Simulation summary

1. MgZn₂P₂ [P3̄m1, no. 164]: an optimally tuned hybrid (PBE-based, with a spin-orbit correction) theoretical energy difference ΔE_g between the smallest direct and fundamental band gaps using the optimally tuned (OT) hybrid 0.90 eV
2. AgAlO2 [P63/mmc]: an optimally tuned hybrid (PBE-based, with a spin-orbit correction) theoretical energy difference ΔE_g between the smallest direct and fundamental band gaps using the optimally tuned (OT) hybrid 1.16 eV
3. Ba₃TiO₅ [I4/mcm, no. 140]: an optimally tuned hybrid (PBE-based, with a spin-orbit correction) theoretical energy difference ΔE_g between the smallest direct and fundamental band gaps using the optimally tuned (OT) hybrid 0.01 eV
4. Sc₃AlO₆ [R3̄, no. 148]: an optimally tuned hybrid (PBE-based) theoretical energy difference ΔE_g between the smallest direct and fundamental band gaps using the optimally tuned (OT) hybrid 0.04 eV, short-range HFX fraction α_SR (tuned) 28.5 %, WF spread Ω for the orbital used to tune the hybrid 1.03 Å²